DFT results

At the RPBE level, an interfacial Ge dangling bond (Si₂Ge back-bonds) at SiO2 on unstrained Si0.75Ge0.25(001) (1.4 Å into the Si0.75Ge0.25 from interface 1, total charge 0, reaction: Ge• + H2O → Ge-OH + H) (remark: one path at one site in one model; the released atom ends up bonded, not free; the products have a lower arrangement; not checked against measurements) shows an energy of the final state relative to the initial state of 0.80 eV. At the HISS level, near-interface oxygen vacancy in a-Al2O3/a-SiO2 (6.1 Å into the amorphous SiO2 from interface 1, total charge 0, reaction: among the atoms of Si-Si + a free H atom, a step that forms Si-H) (remark: one path at one site in one model; not checked against measurements) shows an energy of the final state relative to the initial state of -3.56 eV. At the HISS level, V_N near the interfaces of SiO2 on polar-terminated Al0.25Ga0.75N (3.9 Å into the Al0.25Ga0.75N from interface 1, the metal face, (0001), of Al0.25Ga0.75N against SiO2, total charge +1, reaction: the N vacancy + H2 → 2 H on its cations) (remark: one path at one site in one model; the H2 is bound to the site; an end point may not be fully relaxed; the path dips below its end; not checked against measurements) shows an energy of the final state relative to the initial state of -1.82 eV.